DFT (r2SCAN) gives NaPb (P4/mmm) a density of states within about 0.2 eV of the Fermi energy of 0.429 states/eV per atom and a mean Fermi velocity ⟨v$_F$⟩ of 11.16 10⁵ m/s. AM05 predicts that AlNbCO (P3m1) (on the lattice of AlNbCN) has a density of states within about 0.2 eV of the Fermi energy of 0.188 states/eV per atom and a mean Fermi velocity ⟨v$_F$⟩ of 4.032 10⁵ m/s. vdW-DF-cx predicts that Hf2TiCN2 (P3m1) has a density of states within about 0.2 eV of the Fermi energy of 0.296 states/eV per atom. DFT (PBEsol) gives tetragonal TiW$_2$Al (P4/mmm) a density of states within about 0.2 eV of the Fermi energy of 0.682 states/eV per atom, a mean Fermi velocity ⟨v$_F$⟩ of 4.095 10⁵ m/s, a polycrystalline shear modulus in the Voigt-Reuss-Hill approximation of 85.91 GPa, a Young's modulus (Voigt–Reuss–Hill average) of 224.2 GPa, an elastic modulus C$_{11}$ of 261.6 GPa and an elastic modulus C$_{12}$ of 172.6 GPa.